Simulation summary

Formula & Space group & System & Functional & Remark & Overall reaction energy per atom removed [eV] \\
\hline
bulk ZnO & P63mc & etch reaction ZnO(s) + 2 CF3COOH(g) → Zn(CF3COO)2(g) + H2O(g) & ωB97M-V//r2SCAN+rVV10 & only r2SCAN+rVV10 has a lab check's verdict & 0.91 \\
beta-ZrF$_4$ ($\bar{1}$11) & - & reaction Zr* + 4 F* + 2 SiCl4(g) → Zr vacancy + ZrF2Cl2(g) + 2 SiFCl3(g) at a top Zr atom (originally bonded to 6 F), 1.80 nm² slab cell & HSE06-D3(BJ)//r2SCAN+rVV10 & r2SCAN+rVV10 missed its lab check on which materials etch & 1.84 \\
alpha-AlF$_3$ (01$\bar{1}$2) slab with one surplus AlF$_3$ formula unit on the surface & - & reaction Al* + 3 F* + CO(g) → AlF3(CO)(g) at the added Al atom (originally bonded to 5 F), 1.92 nm² slab cell & r2SCAN+rVV10 & not checked against measurements & 2.77 \\
fluorinated α-Al2O3(0001), with 15.3 F per nm² & - & reaction Al* + 3 F* + 2 Ga(NMe2)3(g) → Al vacancy + AlF(NMe2)2(g) + 2 GaF(NMe2)2(g) at a top Al atom (originally bonded to 3 O and 3 F), 1.37 nm² cell & rev-vdW-DF2//r2SCAN+rVV10 & r2SCAN+rVV10 missed its lab check on which materials etch & 4.53 \\